Calculated properties

| formula | system | theory | remark | harmonic vibrational frequency [cm-1] |
|---|---|---|---|---|
| a-SiO2 terminated by OH at an areal density of 4.1 nm⁻² | band of the bend of OH bonded to Si (the higher in wavenumber of 2 such; one mode per cell) at the reacting site after the step O-H* + O-Ru(C5H5)* → (O)2Ru* + CpH (earlier: RuCp2 binds at O-H and loses Cp as CpH), 1.5 nm² per periodic cell | rev-vdW-DF2 | such values missed their lab check in r2SCAN+rVV10; one small patch, and a learned potential made the glass; the product may have lower forms | 1091 |